{"formula": "La5As4Bi", "sg": "I4/mmm, #139", "xc": "r²SCAN", "a [angstrom]": 4.455, "cell parameter along the c axis [angstrom]": 31.41, "mass density [g/cm3]": 6.408, "mean nearest-neighbour (NN) spacing [angstrom]": 3.082, "minimum distance from Bi to its nearest neighbors [angstrom]": 3.150, "maximum first-shell bond length around bismuth [angstrom]": 3.290}
{"formula": "BaZnO2", "sg": "P4/nmm", "xc": "r²SCAN", "a [angstrom]": 3.955, "cell parameter along the c axis [angstrom]": 7.743, "mass density [g/cm3]": 6.435, "mean nearest-neighbour (NN) spacing [angstrom]": 2.171}